## ScMg<sub>6</sub> (space group R-3m, No. 166)
DFT (r2SCAN) results
theoretical density: 2.00 g/cm3
ΔE vs. competing phases: 26 meV per atom
cohesive energy of the solid: 2.04 eV/atom
density of states at the Fermi energy: 0.61 per eV per atom

## RhPdP<sub>3</sub>Se (space group Pc, No. 7)
DFT (r2SCAN) results
theoretical density: 6.52 g/cm3
cohesive energy of the solid: 4.29 eV/atom

## Cs<sub>2</sub>As<sub>2</sub>P (space group Fmmm, No. 69)
r2SCAN+rVV10 results
theoretical density: 3.93 g/cm3
ΔE vs. competing phases: 19 meV per atom
cohesive energy of the solid: 2.83 eV/atom

## CsBiTe4 (space group P4/nbm)
r2SCAN+rVV10 results
theoretical density: 6.15 g/cm3
ΔE vs. competing phases: 61 meV per atom
cohesive energy of the solid: 2.68 eV/atom

## sodium iodate (space group R3c, No. 161)
DFT (r2SCAN) results
theoretical density: 4.21 g/cm3
ΔE vs. competing phases: 32 meV per atom
cohesive energy of the solid: 3.10 eV/atom
experiment: NaIO3 (Pnma): density = 4.28 g/cm³

## Na3TaO4 (space group C2/c)
r2SCAN+rVV10 results
theoretical density: 5.52 g/cm3
ΔE vs. competing phases: -103 meV per atom
cohesive energy of the solid: 5.44 eV/atom

## 2H-LiNbSe<sub>2</sub> (space group P6<sub>3</sub>/mmc, No. 194)
DFT (r2SCAN) results
theoretical density: 5.84 g/cm3
ΔE vs. competing phases: 38 meV per atom
cohesive energy of the solid: 4.47 eV/atom

## F6 In1 Sc1 (space group Fm-3m)
DFT (r2SCAN) results
theoretical density: 3.34 g/cm3
ΔE vs. competing phases: 5 meV per atom
cohesive energy of the solid: 4.99 eV/atom

## TaSeS (space group R3m)
DFT (r2SCAN) results
theoretical density: 7.38 g/cm3
ΔE vs. competing phases: 1 meV per atom
cohesive energy of the solid: 5.55 eV/atom
density of states at the Fermi energy: 0.52 per eV per atom

## magnesium chlorite (space group C2/c, No. 15)
r2SCAN+rVV10 results
theoretical density: 2.69 g/cm3
ΔE vs. competing phases: 239 meV per atom
cohesive energy of the solid: 3.02 eV/atom

## PaCo3B2 (space group P6/mmm)
DFT (PBEsol) results
theoretical density: 11.20 g/cm3
density of states at the Fermi energy: 0.69 per eV per atom

## NaTl<sub>3</sub>Se<sub>4</sub> (space group Cccm, No. 66)
r2SCAN+rVV10 results
theoretical density: 7.35 g/cm3
ΔE vs. competing phases: 12 meV per atom
cohesive energy of the solid: 2.89 eV/atom

## potassium hydroxide (space group P2<sub>1</sub>/c, No. 14)
DFT (r2SCAN) results
theoretical density: 2.29 g/cm3
ΔE vs. competing phases: -184 meV per atom
cohesive energy of the solid: 3.45 eV/atom
experiment: KOH (P21/m): cohesive energy = 980.82 kJ/mol (enthalpy of atomisation at 298 K); KOH (α, P21/m): density = 2.12 g/cm³ (298 K)

## Sc<sub>2</sub>Zr<sub>3</sub>S<sub>7</sub> (space group P-1, No. 2)
DFT (r2SCAN) results
theoretical density: 4.05 g/cm3
ΔE vs. competing phases: 33 meV per atom
cohesive energy of the solid: 5.79 eV/atom
density of states at the Fermi energy: 0.41 per eV per atom

## LaOsSi3 (space group I4mm)
DFT (r2SCAN) results
theoretical density: 7.48 g/cm3
ΔE vs. competing phases: 3 meV per atom
cohesive energy of the solid: 5.88 eV/atom
density of states at the Fermi energy: 0.37 per eV per atom

## cadmium cyanamide (space group R-3m, No. 166)
r2SCAN+rVV10 results
theoretical density: 4.85 g/cm3
cohesive energy of the solid: 4.71 eV/atom

## CsZrBrCl6 (space group P-1)
r2SCAN+rVV10 results
theoretical density: 3.20 g/cm3
cohesive energy of the solid: 3.56 eV/atom

## SrBe<sub>2</sub>As<sub>2</sub> (space group P-3m1, No. 164)
DFT (r2SCAN) results
theoretical density: 4.44 g/cm3
ΔE vs. competing phases: 15 meV per atom
cohesive energy of the solid: 3.75 eV/atom

## Li<sub>2</sub>ZnSe<sub>2</sub> (space group P2/m, No. 10)
r2SCAN+rVV10 results
theoretical density: 4.20 g/cm3
ΔE vs. competing phases: 38 meV per atom
cohesive energy of the solid: 3.21 eV/atom

## beryllium titanate (space group R3c, No. 161)
DFT (r2SCAN) results
theoretical density: 3.84 g/cm3
ΔE vs. competing phases: 142 meV per atom
cohesive energy of the solid: 6.45 eV/atom

## Re3As7 (space group Im-3m)
DFT (r2SCAN) results
theoretical density: 10.58 g/cm3
ΔE vs. competing phases: 29 meV per atom
cohesive energy of the solid: 4.35 eV/atom
density of states at the Fermi energy: 0.59 per eV per atom

## rubidium azide (space group C2/m, No. 12)
r2SCAN+rVV10 results
theoretical density: 2.99 g/cm3
ΔE vs. competing phases: 17 meV per atom
cohesive energy of the solid: 4.03 eV/atom
experiment: RbN3 (I4/mcm): density = 2.788 g/cm³ (293 K)

## LuNiCd<sub>7</sub> (space group Cmcm, No. 63)
DFT (r2SCAN) results
theoretical density: 9.26 g/cm3
ΔE vs. competing phases: 27 meV per atom
cohesive energy of the solid: 1.95 eV/atom
density of states at the Fermi energy: 0.40 per eV per atom

## bismuth selenide (space group P-3m1, No. 164)
r2SCAN+rVV10 results
theoretical density: 7.36 g/cm3
cohesive energy of the solid: 3.07 eV/atom
experiment: Bi2Se3 (R-3m): cohesive energy = 2.62 eV per atom (heats of formation); Bi2Se3 (rhombohedral, R-3m): density = 7.66 g/cm³ (293 K)